SrB2HfO6 (R-3c) | PBEsol | direction-averaged hole mass m<sub>h</sub> (harmonic mean): 2.188 m_0 | G<sub>VRH</sub>: 41.34 GPa | Hill Young's modulus E<sub>H</sub>: 110.2 GPa | C11: 229.8 GPa | C12: 79.66 GPa
monoclinic ZrSn<sub>2</sub>S<sub>5</sub>Se (No. 8) | HSE06 (remark: doubtful) | direction-averaged hole mass m<sub>h</sub> (harmonic mean): 0.402 m_0
monoclinic SrPb<sub>5</sub>S<sub>6</sub> (No. 12) | r²SCAN | direction-averaged hole mass m<sub>h</sub> (harmonic mean): 0.334 m_0
rhombohedral AuGeAs (No. 160) | LDA | direction-averaged hole mass m<sub>h</sub> (harmonic mean): 0.197 m_0
trigonal MgHg<sub>2</sub>S<sub>3</sub> (No. 156) | r2SCAN+rVV10 | direction-averaged hole mass m<sub>h</sub> (harmonic mean): 0.212 m_0
tetragonal Rb<sub>2</sub>NaLiSe<sub>2</sub> (No. 115) | r2SCAN-L | direction-averaged hole mass m<sub>h</sub> (harmonic mean): 1.187 m_0
monoclinic Y<sub>2</sub>SiGeO<sub>7</sub> (No. 11) | r²SCAN (remark: doubtful) | direction-averaged hole mass m<sub>h</sub> (harmonic mean): 4.277 m_0
tetragonal BeCu<sub>2</sub>Br<sub>4</sub> (No. 121) | BEEF-vdW | direction-averaged hole mass m<sub>h</sub> (harmonic mean): 1.501 m_0
MgCdSi2P4 (I-4) | TASK | direction-averaged hole mass m<sub>h</sub> (harmonic mean): 0.395 m_0
ScBiS2 (P1) | MGGAC | direction-averaged hole mass m<sub>h</sub> (harmonic mean): 0.235 m_0
orthorhombic BaBi<sub>2</sub>O<sub>4</sub> (No. 63) | r²SCAN | direction-averaged hole mass m<sub>h</sub> (harmonic mean): 1.308 m_0
rhombohedral Al<sub>5</sub>As<sub>2</sub>P<sub>3</sub> (No. 160) | r²SCAN | direction-averaged hole mass m<sub>h</sub> (harmonic mean): 0.377 m_0
Al4As3Sb (Amm2) | MN15-L | direction-averaged hole mass m<sub>h</sub> (harmonic mean): 0.289 m_0
calcium mercury iodide CaHgI2 (R-3m, No. 166) | r²SCAN (remark: doubtful) | direction-averaged hole mass m<sub>h</sub> (harmonic mean): 2.582 m_0
triclinic Sb<sub>4</sub>O<sub>7</sub> (No. 2) | PBEsol | direction-averaged hole mass m<sub>h</sub> (harmonic mean): 1.624 m_0 | G<sub>VRH</sub>: 38.35 GPa | Hill Young's modulus E<sub>H</sub>: 92.26 GPa | VRH Poisson's ratio: 0.203 | longitudinal sound velocity v<sub>l</sub> (polycrystalline): 4.072 km/s
Na2Be2SbAs (P-6m2), 1 + 1 superlattice | LDA | direction-averaged hole mass m<sub>h</sub> (harmonic mean): 0.309 m_0 | G<sub>VRH</sub>: 31.17 GPa | Hill Young's modulus E<sub>H</sub>: 75.67 GPa | highest zone-center phonon frequency of the computed cell: 632.7 cm^-1 | VRH Poisson's ratio: 0.214 | longitudinal sound velocity v<sub>l</sub> (polycrystalline): 4.847 km/s
LaScO3 (P-6m2) | PBEsol | direction-averaged hole mass m<sub>h</sub> (harmonic mean): 1.490 m_0 | G<sub>VRH</sub>: 37.38 GPa | Hill Young's modulus E<sub>H</sub>: 101.3 GPa | C11: 157.1 GPa | C12: 103.9 GPa
Li2InAlTe4 (I-4) | r²SCAN | direction-averaged hole mass m<sub>h</sub> (harmonic mean): 0.488 m_0 | highest zone-center phonon frequency of the computed cell: 325.3 cm^-1
trigonal La<sub>3</sub>LuS<sub>6</sub> (No. 156) | r²SCAN | direction-averaged hole mass m<sub>h</sub> (harmonic mean): 0.548 m_0
triclinic Zn<sub>2</sub>Cd<sub>2</sub>Se<sub>2</sub>TeS (No. 1) | PBEsol | direction-averaged hole mass m<sub>h</sub> (harmonic mean): 0.192 m_0 | G<sub>VRH</sub>: 20.94 GPa | Hill Young's modulus E<sub>H</sub>: 55.95 GPa | VRH Poisson's ratio: 0.336 | longitudinal sound velocity v<sub>l</sub> (polycrystalline): 3.933 km/s
FrInTe2 (P63/mmc) | MS1 | direction-averaged hole mass m<sub>h</sub> (harmonic mean): 0.494 m_0
trigonal Al<sub>4</sub>P<sub>3</sub>As (No. 156) | HLE17 | direction-averaged hole mass m<sub>h</sub> (harmonic mean): 0.434 m_0
Hg2SnSiP4 (I-4) | N12 | direction-averaged hole mass m<sub>h</sub> (harmonic mean): 0.207 m_0
GaBP2 (Cm) | LDA | direction-averaged hole mass m<sub>h</sub> (harmonic mean): 0.339 m_0 | G<sub>VRH</sub>: 81.76 GPa | Hill Young's modulus E<sub>H</sub>: 200.3 GPa | highest zone-center phonon frequency of the computed cell: 720.4 cm^-1 | mixing energy relative to BP and GaP in the P63mc structure: 233.6 meV atom⁻¹ | VRH Poisson's ratio: 0.225
orthorhombic InTiF<sub>5</sub> (No. 44) | r2SCAN+SOC | direction-averaged hole mass m<sub>h</sub> (harmonic mean): 0.919 m_0
orthorhombic Zn<sub>3</sub>HgS<sub>3</sub>Se (No. 38) | MS0 | direction-averaged hole mass m<sub>h</sub> (harmonic mean): 0.318 m_0
Tl2HSBr (P21/m) | HLE17 | direction-averaged hole mass m<sub>h</sub> (harmonic mean): 1.161 m_0
monoclinic MgZn<sub>3</sub>Se<sub>2</sub>Te<sub>2</sub> (No. 8) | PBEsol | direction-averaged hole mass m<sub>h</sub> (harmonic mean): 0.251 m_0 | G<sub>VRH</sub>: 21.02 GPa | Hill Young's modulus E<sub>H</sub>: 55.50 GPa | VRH Poisson's ratio: 0.320 | longitudinal sound velocity v<sub>l</sub> (polycrystalline): 3.975 km/s
RbLiTe (P-6m2) | WC | direction-averaged hole mass m<sub>h</sub> (harmonic mean): 0.633 m_0
trigonal K<sub>3</sub>H<sub>2</sub>F (No. 164) | r²SCAN (remark: doubtful) | direction-averaged hole mass m<sub>h</sub> (harmonic mean): 2.637 m_0
Ba3NiO4 (I4/mmm) | GAM (remark: doubtful) | direction-averaged hole mass m<sub>h</sub> (harmonic mean): 3.509 m_0
orthorhombic ZnHgS<sub>2</sub> (No. 31) | PBEsol+D3(BJ) | direction-averaged hole mass m<sub>h</sub> (harmonic mean): 0.503 m_0 | highest zone-center phonon frequency of the computed cell: 325.7 cm^-1